{"compound": "Ta", "space_group": "Im-3m", "system": "N trapped at a vacancy, N next to 6 Ta", "method": "DFT-r2SCAN", "N LVM energy (lowest of 3 modes, fixed host) [meV]": 58, "N vibrational energy ħω (middle of three modes, frozen host lattice) [meV]": 60, "ħω_max of the three N modes (fixed host) [meV]": 85}
{"compound": "amorphous InGaZnO4", "system": "O atom (bonded to 1 In, 1 Ga and 1 Zn; to 1 In, 1 Ga and 2 Zn without the defect; 3.83 Å from the defect) at interstitial H (charge +1; as a hydroxyl; nearest metals Ga at 2.5 Å, Ga at 2.5 Å, In at 2.8 Å, In at 2.8 Å and Ga at 3.2 Å)", "method": "LAK on r2SCAN geometries", "remark": "such values missed their lab check; a learned potential made the glass; includes a lasting rearrangement of the glass", "¹⁷O quadrupole coupling C_Q (eQV_zz/h) [MHz]": 4.24}
{"compound": "Nb2N", "space_group": "P-31m, no. 162", "system": "lithium interstitial defect", "method": "optB86b-vdW on r2SCAN geometries", "remark": "not checked against measurements", "solution energy of Li relative to bulk Li [eV]": 3.57}
{"compound": "amorphous 10:1:1 indium-gallium-zinc oxide", "system": "In atom (with a share of the trapped electrons; neighbours O at 2.11, 2.14, 2.26 and 2.27 Å; nearest metal In at 3.11 Å; 1.75 Å from the defect) at an O vacancy with one H 3.1 Å away (charge -1; as H on metal; the missing O was bonded to 4 In; the metals nearest to the vacant site are In at 1.7 Å, In at 1.9 Å, In at 2.2 Å, In at 3.1 Å and In at 3.7 Å)", "method": "DFT-r2SCAN", "remark": "a learned potential made the glass; it may ionize in a larger cell; metals trap two of the electrons, and in HSE06 such forms are almost never as stable as charge +1", "sphere-projected s population difference for the same atom (defective minus defect-free)": 0.15}
{"compound": "adsorbate-free Co(0001) surface", "system": "ordered monolayer of the phosphonic acid C6H6F9O3P (R-PO(OH)2 → RPO3H* + ½ H2, R = 1H,1H,2H,2H-perfluorohexyl), 3.81 molecules/nm², 2 per cell", "method": "BEEF-vdW on rev-vdW-DF2 geometries", "remark": "not checked against measurements; uncertain by about 0.2 μB", "coating-induced spin moment change of the ferromagnetic slab [μB per molecule]": -0.1}
{"compound": "a-As2Se3", "system": "reaction Se-Se + HCl → Se-Cl + H-Se of one molecule with one Se-Se bond, typical single bond, r = 2.33 Å, attacked Se (1 Se, 1 As), leaving Se (1 Se, 1 As, 108° to the bond)", "method": "r2SCAN+rVV10", "remark": "a learned potential made the glass; includes a settling of the glass itself", "zero-point energy correction to the reaction energy (relative to the free gas and the empty glass) [eV]": 0.04}
{"compound": "gaseous AlC4Cl2H10N in the saturated vapor over solid Al2(NHtBu)2Cl4", "system": "hypothetical P21/c molecular crystal with 2 formula units in the primitive cell, packing taken from the Ga analog", "method": "rev-vdW-DF2", "remark": "this method missed its lab check on differences between like compounds; melting and decomposition are ignored; this method overstates metal-organics' vapor pressures, on average over tenfold; a very soft mode may overstate the entropy and pressure; this functional's sublimation energies depend on the pseudopotentials", "mole fraction x at the 1 Torr vapor-pressure temperature": 3.2e-10}
{"compound": "amorphous 3:1:1 indium-gallium-zinc oxide", "system": "O atom (bonded to 3 In and 1 Ga; 3.00 Å from the defect) at an O vacancy holding one H (charge +1; as H on metal; the missing O was bonded to 3 In; nearest metals In at 2.0 Å, In at 2.1 Å, In at 2.3 Å, Zn at 2.8 Å and Ga at 3.3 Å)", "method": "LAK on r2SCAN geometries", "remark": "such values missed their lab check; a learned potential made the glass; includes a lasting rearrangement of the glass", "¹⁷O quadrupole coupling C_Q (eQV_zz/h) [MHz]": -3.56}
{"compound": "Ru(0001) with 0.25 ML of O in hcp hollows, (2×2)", "system": "band of the antisymmetric N-C stretch of CH3 bonded to N (mixed with the rock of CH3 bonded to N; the lower in wavenumber of 2 such; one mode per cell) at the reacting site after the step Hf(NMe2)4 → Hf(NMe2)3* + NMe2*, in-plane cell area of 1.0 nm²", "method": "r2SCAN+rVV10", "remark": "the product may have lower forms", "d_avg of the bonds involved in the stretching mode [Å]": 1.473, "Cartesian IFC between the bonded atoms in the bond direction [eV/Å²]": 17.5, "weight of the assigned motion in the band [%]": 62}
{"compound": "reaction Co(CO)3(NO)* → Co(CO)3* + NO* on Co/Si-terminated CoSi(100) precovered with 3.4 CO per nm²", "system": "in-plane cell area 1.17 nm²", "method": "r2SCAN+rVV10//rev-vdW-DF2", "remark": "the same calculation in rev-vdW-DF2 missed its lab check on clean surfaces' barriers; an adsorbed state may be short-lived; it may split as it lands; the barrier may be too high, as the path starts above the reactants' lowest state; the slab's lower magnetic state isn't used", "reaction barrier measured from the adsorbed reactant [eV]": 0.62}
{"compound": "alpha-SnO", "space_group": "P4/nmm", "system": "N on O's site, charge -1, S4 but nearly D2d symmetry, local vibrational mode: the only one, 2-fold degenerate", "method": "HSE06 at r2SCAN's lattice", "remark": "its lab check passed, but had no case like this", "ω_harm [cm-1]": 571}
{"compound": "Si2N2O", "space_group": "Cmc21, no. 36", "system": "aluminum on the silicon site complexed with boron on the silicon site, charge 0, spin 1, about C1 symmetry, nucleus: Si with 1 O at 1.62 Å and 3 N at 1.70 to 1.77 Å, 1.77 Å from the atom with the most spin", "method": "DFT-HSE06", "N↑ − N↓ in the atom's Voronoi cell [electrons]": 0.003, "integrated s spin density inside the atomic PAW sphere [electrons]": -0.003, "p-orbital spin population in the atom's PAW sphere [electrons]": -0.008, "d-orbital spin population in the atom's PAW sphere [electrons]": 0.005}
{"compound": "AlN", "system": "zinc on the aluminum site complexed with a missing nitrogen atom, spin state with total moment 0 μB for defect charge 0 and 1 μB for defect charge -1", "method": "HISS", "remark": "such barriers missed their lab check, and real ones can be far lower", "Marcus-theory energy barrier to electron capture, initial charge 0 [eV]": 0.01}
{"compound": "Cl transfer to the surface (MoO2Cl* → MoO2* + Cl*) on the Si-terminated Mo3Si(110) slab with a preadsorbed O layer of 8.9 atoms nm⁻²", "system": "in-plane cell area 1.35 nm²", "method": "optB88-vdW//rev-vdW-DF2", "remark": "the same calculation in rev-vdW-DF2 missed its lab check on clean surfaces' barriers; the surface itself rearranges; the layer rearranges into a higher form than its reference, and a lower one may exist; the layer has a lower arrangement that the search missed", "reaction barrier measured from the adsorbed reactant [eV]": 0.98}
{"compound": "otherwise H-covered 3C-SiC(001)-2×1", "system": "reaction H2(g) + Cl* → H* + HCl(g) (exchange with a surface group; the two bonds swap partners) at a surface Si atom, a neighbouring Si bears H, 1.52 nm² cell", "method": "ωB97M-V//r2SCAN+rVV10", "remark": "not checked against measurements", "ΔE‡ (from the adsorbed state) [eV]": 2.24, "energy of the transition state above the separated reactants [eV]": 2.20, "ΔE‡_rev (adsorbed products) [eV]": 1.56}
{"compound": "non-crystalline In-Zn oxide of metal composition In:Zn = 5:1", "system": "O atom (neighbours Zn at 1.97 Å (which has 4 O), In at 2.10 Å (5 O), Zn at 2.10 Å (4 O), In at 2.33 Å (6 O); 1.61 Å from the defect) at an O vacancy (charge +2; the missing O was bonded to 1 In and 2 Zn; nearest metals Zn at 2.0 Å, Zn at 2.1 Å, In at 2.3 Å, Zn at 3.2 Å and In at 3.6 Å)", "method": "r2SCAN with half a core hole", "remark": "such values missed their lab check; a learned potential made the glass", "ΔE_onset (O K-edge XAS, relative to the same atom without the defect) [eV]": 0.18, "O K-edge XAS spectral centroid relative to that of the same atom in the absence of the defect [eV]": 0.82}